DFT results

Calculations on the CHC(O)CHC(O)O + O → CC(O)CHC(O)O + OH reaction with all species adsorbed on Rh(100) with harmonic transition-state theory on r²SCAN+rVV10//rev-vdW-DF2 (remark: the same calculation in rev-vdW-DF2 missed its lab check on barriers) yield a log10(kf/s⁻¹) at 200 °C, per site at unit coverages of 1.2, a log10(kf/s⁻¹) at 300 °C, per site at unit coverages of 3.2, a log10(kf/s⁻¹) at 400 °C, per site at unit coverages of 4.6 and a log10 of the reverse rate coefficient in s⁻¹ per surface site at 300 °C, for unit coverages of the reacting species of 2.7.
Calculations on the reaction Ru(Me-amd)2(CO)2* + O* → Ru(CH3NC(CH3)NCH2)(Me-amd)(CO)2* + OH* on Ru(10-15) precovered with 5.9 O per nm² (1.69 nm² cell, Me-amd: N,N'-dimethylacetamidinate) with harmonic transition-state theory on optB88-vdW//rev-vdW-DF2 (remark: the same calculation in rev-vdW-DF2 missed its lab check on clean surfaces' barriers; the layer rearranges into a higher form than its reference, and a lower one may exist; the search may have missed a lower arrangement of the layer; may be too fast, as any rise to the separated fragments isn't counted) yield a log10(kf/s⁻¹) at 200 °C, per site at unit coverages of -3.9, a log10(kf/s⁻¹) at 300 °C, per site at unit coverages of -0.9 and a log10(kf/s⁻¹) at 400 °C, per site at unit coverages of 1.2.
Calculations on the reaction Co(EtCp)2* → Co(cyclo[C(CHCH3)CHCHCHCH])(EtCp)* + H* on Co/Si-terminated CoSi2(110) with harmonic transition-state theory on rev-vdW-DF2 (remark: this method missed its lab check on barriers) yield a log10(k1/s⁻¹), forward step, T = 200 °C of 3.9, a log10(k1/s⁻¹), forward step, T = 300 °C of 5.4, a log10(k1/s⁻¹), forward step, T = 400 °C of 6.4, a log10 of the reverse rate coefficient in s⁻¹ per surface site at 300 °C, for unit coverages of the reacting species of 7.1 and a log10 of the reactive sticking coefficient at 300 °C of -0.1.
With harmonic transition-state theory on optB88-vdW//rev-vdW-DF2, we obtain for the splitting of adsorbed dimethyl(cyclopentadienyl)aluminium into methyl(cyclopentadienyl)aluminium and CH₃, all adsorbed, on the mixed Al/Ir termination of IrAl(110) (remark: the same calculation in rev-vdW-DF2 missed its lab check on barriers; an adsorbate's ring lies on the surface, and has nearly left its metal; close to its periodic image, so may depend on the cell's size) a log10(k1/s⁻¹), forward step, T = 200 °C of 9.3, a log10(k1/s⁻¹), forward step, T = 300 °C of 10.0, a log10(k1/s⁻¹), forward step, T = 400 °C of 10.4 and a log10 of the reverse rate coefficient in s⁻¹ per surface site at 300 °C, for unit coverages of the reacting species of 6.3.